BaLaTe2 [R-3m] by r2SCAN+rVV10 => cell volume per atom 37.7 Å³ per atom
RhAl2 [Fm-3m] by r²SCAN => cell volume per atom 16.5 Å³ per atom
CsRbS4Sb2 [C2] by PBEsol => cell volume per atom 33.9 Å³ per atom
HfMoO4 [I41/amd] by r²SCAN => cell volume per atom 10.4 Å³ per atom